Relaxed structures from a DFT study of HCHO adsorbed on Mo(110) precovered with 1.7 C6H6 per nm²

They can include metastable forms and reference structures, such as a clean host or a free molecule. Learned potentials proposed many of the starting structures, and made any amorphous part.

A slab (C19H20Mo100O), relaxed in rev-vdW-DF2 with the first 50 atoms held:
140
Lattice="13.6343 0 0 -4.5448 12.8545 0 0 0 22.5" pbc="T T F"
Mo 0 0 6
Mo 2.727 0 6
Mo 5.454 0 6
Mo 8.181 0 6
Mo 10.907 0 6
Mo -0.909 2.571 6
Mo 1.818 2.571 6
Mo 4.545 2.571 6
Mo 7.272 2.571 6
Mo 9.998 2.571 6
Mo -1.818 5.142 6
Mo 0.909 5.142 6
Mo 3.636 5.142 6
Mo 6.363 5.142 6
Mo 9.089 5.142 6
Mo -2.727 7.713 6
Mo 0 7.713 6
Mo 2.727 7.713 6
Mo 5.454 7.713 6
Mo 8.181 7.713 6
Mo -3.636 10.284 6
Mo -0.909 10.284 6
Mo 1.818 10.284 6
Mo 4.545 10.284 6
Mo 7.272 10.284 6
Mo 0.909 1.286 8.226
Mo 3.636 1.286 8.226
Mo 6.363 1.286 8.226
Mo 9.089 1.286 8.226
Mo 11.816 1.286 8.226
Mo 0 3.856 8.226
Mo 2.727 3.856 8.226
Mo 5.454 3.856 8.226
Mo 8.181 3.856 8.226
Mo 10.907 3.856 8.226
Mo -0.909 6.427 8.226
Mo 1.818 6.427 8.226
Mo 4.545 6.427 8.226
Mo 7.272 6.427 8.226
Mo 9.999 6.427 8.226
Mo -1.818 8.998 8.226
Mo 0.909 8.998 8.226
Mo 3.636 8.998 8.226
Mo 6.363 8.998 8.226
Mo 9.089 8.998 8.226
Mo -2.727 11.569 8.226
Mo 0 11.569 8.226
Mo 2.727 11.569 8.226
Mo 5.454 11.569 8.226
Mo 8.181 11.569 8.226
Mo 5.461 0.002 10.425
Mo 1.809 2.568 10.445
Mo 7.271 2.566 10.449
Mo 3.622 5.14 10.433
Mo 9.087 5.14 10.438
Mo 10.897 7.721 10.448
Mo -3.622 10.308 10.43
Mo -0.902 10.284 10.438
Mo 6.369 12.851 10.443
Mo 0.001 0.015 10.46
Mo 4.527 2.574 10.471
Mo 10.004 2.562 10.466
Mo 12.718 2.578 10.458
Mo 0.91 5.13 10.462
Mo 6.346 5.125 10.45
Mo 11.799 5.153 10.46
Mo -0.011 7.717 10.454
Mo 2.73 7.717 10.454
Mo 5.466 7.702 10.475
Mo 8.176 7.709 10.451
Mo 1.808 10.297 10.459
Mo 4.562 10.27 10.453
Mo 7.26 10.288 10.469
Mo 3.651 12.837 10.469
Mo -1.792 12.852 10.46
Mo 3.645 1.289 12.546
Mo 3.647 9.031 12.549
Mo 9.111 9.02 12.531
Mo 2.737 11.569 12.543
Mo 0.944 1.302 12.55
Mo 6.369 1.282 12.561
Mo -0.049 3.862 12.565
Mo 5.479 3.852 12.644
Mo 8.187 3.875 12.591
Mo 10.862 3.907 12.569
Mo -0.949 6.401 12.552
Mo 1.79 6.437 12.637
Mo 7.313 6.409 12.607
Mo 6.331 8.932 12.649
Mo 0.918 8.983 12.637
Mo -2.726 11.583 12.629
Mo 8.196 11.567 12.634
Mo 9.082 1.288 12.651
Mo 11.819 1.31 12.72
Mo 2.701 3.834 12.716
Mo 4.513 6.4 12.677
Mo 9.959 6.451 12.654
Mo -1.808 9.009 12.724
Mo 5.474 11.537 12.733
Mo 0.034 11.595 12.711
O 7.192 7.649 14.3
C 8.625 7.68 14.329
H 8.943 8.755 14.587
C 9.492 0.11 14.786
C 10.322 1.308 14.787
C 4.219 3.842 14.783
C 5.057 5.033 14.765
C 2.19 5.266 14.782
C 3.03 6.457 14.757
C -0.312 9.003 14.786
C 0.561 10.168 14.787
C -2.288 10.505 14.784
C 6.984 11.546 14.793
C -1.413 11.666 14.801
C 7.813 12.746 14.779
C 11.753 1.193 14.932
C 2.79 3.963 14.934
C 4.462 6.341 14.892
C -1.741 9.172 14.928
C 0.009 11.493 14.935
C 5.553 11.662 14.944
H 8.461 0.211 15.136
H 9.871 2.24 15.14
H 4.671 2.909 15.133
H 6.09 4.938 15.109
H 1.161 5.372 15.138
H 2.59 7.398 15.1
H 0.098 8.056 15.147
H 1.593 10.034 15.124
H -3.315 10.643 15.134
H -1.829 12.617 15.143
H 8.848 12.654 15.12
H 9.021 7.068 15.161
H 7.433 10.617 15.156
H 12.307 1.991 15.426
H 2.236 3.172 15.439
H 5.041 7.142 15.352
H 0.602 12.273 15.411
H -2.315 8.409 15.455
H 5.003 10.872 15.454

A slab (C19H20Mo100O), relaxed in rev-vdW-DF2 with the first 50 atoms held:
140
Lattice="13.6343 0 0 -4.5448 12.8545 0 0 0 22.5" pbc="T T F"
Mo 0 0 6
Mo 2.727 0 6
Mo 5.454 0 6
Mo 8.181 0 6
Mo 10.907 0 6
Mo -0.909 2.571 6
Mo 1.818 2.571 6
Mo 4.545 2.571 6
Mo 7.272 2.571 6
Mo 9.998 2.571 6
Mo -1.818 5.142 6
Mo 0.909 5.142 6
Mo 3.636 5.142 6
Mo 6.363 5.142 6
Mo 9.089 5.142 6
Mo -2.727 7.713 6
Mo 0 7.713 6
Mo 2.727 7.713 6
Mo 5.454 7.713 6
Mo 8.181 7.713 6
Mo -3.636 10.284 6
Mo -0.909 10.284 6
Mo 1.818 10.284 6
Mo 4.545 10.284 6
Mo 7.272 10.284 6
Mo 0.909 1.286 8.226
Mo 3.636 1.286 8.226
Mo 6.363 1.286 8.226
Mo 9.089 1.286 8.226
Mo 11.816 1.286 8.226
Mo 0 3.856 8.226
Mo 2.727 3.856 8.226
Mo 5.454 3.856 8.226
Mo 8.181 3.856 8.226
Mo 10.907 3.856 8.226
Mo -0.909 6.427 8.226
Mo 1.818 6.427 8.226
Mo 4.545 6.427 8.226
Mo 7.272 6.427 8.226
Mo 9.999 6.427 8.226
Mo -1.818 8.998 8.226
Mo 0.909 8.998 8.226
Mo 3.636 8.998 8.226
Mo 6.363 8.998 8.226
Mo 9.089 8.998 8.226
Mo -2.727 11.569 8.226
Mo 0 11.569 8.226
Mo 2.727 11.569 8.226
Mo 5.454 11.569 8.226
Mo 8.181 11.569 8.226
Mo 7.274 2.576 10.442
Mo 12.716 2.569 10.441
Mo 0.903 5.148 10.431
Mo 6.374 5.116 10.426
Mo 9.08 5.148 10.443
Mo 2.723 7.721 10.428
Mo -3.617 10.318 10.417
Mo 0.903 12.846 10.434
Mo 6.363 12.844 10.441
Mo 2.709 0.025 10.469
Mo 8.172 0.001 10.474
Mo 13.611 0.011 10.461
Mo 4.554 2.547 10.454
Mo 1.805 2.595 10.461
Mo 9.994 2.573 10.484
Mo 3.637 5.126 10.472
Mo 11.81 5.147 10.481
Mo 0 7.692 10.46
Mo 5.457 7.718 10.467
Mo 8.166 7.711 10.461
Mo 10.887 7.717 10.458
Mo -0.884 10.275 10.458
Mo 1.84 10.279 10.458
Mo 4.566 10.29 10.45
Mo 7.284 10.281 10.488
Mo 4.535 6.379 12.539
Mo 9.121 1.23 12.589
Mo 3.651 1.281 12.59
Mo 2.713 3.822 12.569
Mo 10.859 3.914 12.595
Mo 7.26 6.437 12.61
Mo -0.966 6.484 12.586
Mo -1.826 9.016 12.592
Mo 9.167 9.035 12.61
Mo -2.712 11.56 12.567
Mo -0.002 11.576 12.566
Mo 2.704 11.553 12.579
Mo 5.463 11.558 12.585
Mo 8.198 11.567 12.583
Mo 0.932 1.263 12.74
Mo 6.369 1.28 12.679
Mo 11.821 1.308 12.704
Mo -0.005 3.857 12.662
Mo 5.422 3.869 12.731
Mo 8.142 3.853 12.7
Mo 1.803 6.453 12.667
Mo 9.955 6.458 12.651
Mo 3.642 8.988 12.68
Mo 6.347 8.995 12.67
Mo 0.886 9.006 12.751
O 7.132 7.687 14.304
C 8.567 7.691 14.349
C 7.888 1.992 14.623
C 12.077 3.104 14.615
C 3.402 7.162 14.601
H 8.912 8.745 14.658
C 5.425 2.192 14.803
C 0.901 2.9 14.82
C -0.262 3.742 14.85
C 13.097 0.863 14.89
C 0.79 1.449 14.925
C 6.595 1.36 14.867
H 8.765 1.357 14.878
C 11.917 1.677 14.89
C 8.042 3.423 14.894
C 5.534 3.645 14.924
H 11.203 3.742 14.874
C 6.861 4.228 14.932
H 4.272 6.517 14.851
C 2.094 6.56 14.855
C 0.954 7.434 14.851
C 3.607 8.588 14.864
C 1.105 8.877 14.936
C 2.448 9.432 14.873
H 4.471 1.744 15.12
H 1.858 3.332 15.145
H -0.01 7.03 15.185
H 8.941 7.04 15.161
H 2.57 10.465 15.221
H 8.461 12.68 15.233
H 6.539 0.37 15.323
H -0.217 4.719 15.334
H 6.947 5.257 15.29
H 2.027 5.585 15.343
H 4.53 8.924 15.34
H 1.593 0.892 15.411
H 11.016 1.308 15.384
H 8.949 3.791 15.378
H 4.731 4.185 15.432
H 0.317 9.458 15.42

A slab (C19H20Mo100O), relaxed in rev-vdW-DF2 with the first 50 atoms held:
140
Lattice="13.6343 0 0 -4.5448 12.8545 0 0 0 22.5" pbc="T T F"
Mo 0 0 6
Mo 2.727 0 6
Mo 5.454 0 6
Mo 8.181 0 6
Mo 10.907 0 6
Mo -0.909 2.571 6
Mo 1.818 2.571 6
Mo 4.545 2.571 6
Mo 7.272 2.571 6
Mo 9.998 2.571 6
Mo -1.818 5.142 6
Mo 0.909 5.142 6
Mo 3.636 5.142 6
Mo 6.363 5.142 6
Mo 9.089 5.142 6
Mo -2.727 7.713 6
Mo 0 7.713 6
Mo 2.727 7.713 6
Mo 5.454 7.713 6
Mo 8.181 7.713 6
Mo -3.636 10.284 6
Mo -0.909 10.284 6
Mo 1.818 10.284 6
Mo 4.545 10.284 6
Mo 7.272 10.284 6
Mo 0.909 1.286 8.226
Mo 3.636 1.286 8.226
Mo 6.363 1.286 8.226
Mo 9.089 1.286 8.226
Mo 11.816 1.286 8.226
Mo 0 3.856 8.226
Mo 2.727 3.856 8.226
Mo 5.454 3.856 8.226
Mo 8.181 3.856 8.226
Mo 10.907 3.856 8.226
Mo -0.909 6.427 8.226
Mo 1.818 6.427 8.226
Mo 4.545 6.427 8.226
Mo 7.272 6.427 8.226
Mo 9.999 6.427 8.226
Mo -1.818 8.998 8.226
Mo 0.909 8.998 8.226
Mo 3.636 8.998 8.226
Mo 6.363 8.998 8.226
Mo 9.089 8.998 8.226
Mo -2.727 11.569 8.226
Mo 0 11.569 8.226
Mo 2.727 11.569 8.226
Mo 5.454 11.569 8.226
Mo 8.181 11.569 8.226
Mo 10.901 0 10.435
Mo -0.912 2.59 10.441
Mo 4.549 2.569 10.436
Mo 0.884 5.146 10.444
Mo 6.365 5.117 10.412
Mo 2.719 7.717 10.433
Mo -3.616 10.311 10.408
Mo 4.551 10.287 10.438
Mo -1.818 12.85 10.431
Mo 5.435 0.004 10.457
Mo 13.626 0.011 10.459
Mo 1.82 2.57 10.46
Mo 7.281 2.564 10.47
Mo 10.014 2.568 10.46
Mo 3.631 5.14 10.465
Mo 9.079 5.135 10.471
Mo 11.789 5.153 10.486
Mo 0 7.694 10.459
Mo 5.458 7.718 10.475
Mo 8.178 7.707 10.458
Mo 10.893 7.717 10.467
Mo -0.876 10.273 10.473
Mo 1.839 10.284 10.462
Mo 7.264 10.285 10.484
Mo 3.624 12.846 10.481
Mo 4.538 6.373 12.545
Mo 0.899 1.278 12.569
Mo 2.648 3.849 12.581
Mo -0.003 3.853 12.569
Mo 8.176 3.879 12.577
Mo 10.873 3.876 12.608
Mo 7.246 6.407 12.63
Mo -0.962 6.452 12.599
Mo -1.835 9.014 12.58
Mo 6.349 8.97 12.635
Mo 9.168 9.037 12.613
Mo 8.242 11.548 12.589
Mo -2.735 11.596 12.563
Mo -0.004 11.583 12.584
Mo 2.71 11.566 12.571
Mo 3.624 1.297 12.678
Mo 6.37 1.286 12.746
Mo 9.084 1.269 12.745
Mo 11.823 1.294 12.666
Mo 5.443 3.84 12.674
Mo 1.813 6.439 12.698
Mo 9.938 6.459 12.679
Mo 3.633 8.99 12.667
Mo 5.491 11.583 12.685
Mo 0.892 9.013 12.752
O 7.151 7.681 14.287
C 8.589 7.677 14.356
C 3.715 2.952 14.614
C 3.382 7.173 14.615
C 7.164 12.421 14.607
H 8.928 8.736 14.656
C 4.75 0.721 14.831
C 10.714 1.821 14.827
C 5.006 3.609 14.847
C 11.881 0.991 14.861
C 9.38 1.236 14.92
C 6.079 1.323 14.917
C 3.572 1.53 14.882
C 6.174 2.775 14.867
H 2.815 3.555 14.865
H 4.259 6.545 14.872
C 2.081 6.571 14.89
C 0.931 7.427 14.866
C 3.576 8.606 14.858
C 1.069 8.874 14.936
C 2.408 9.435 14.874
C 5.87 11.786 14.865
H 8.052 11.793 14.852
C 4.72 12.642 14.882
H 10.815 2.863 15.161
H 7.103 3.227 15.23
H -0.027 7.007 15.198
H 8.942 7.04 15.185
H 2.513 10.469 15.22
H 3.781 12.217 15.248
H 0.119 12.528 15.153
H 2.645 1.129 15.296
H 12.81 1.366 15.294
H 4.492 8.944 15.346
H 5.04 4.563 15.377
H 2.01 5.593 15.367
H 0.278 9.452 15.419
H 5.836 10.819 15.37
H 6.843 0.773 15.469
H 8.62 1.804 15.459
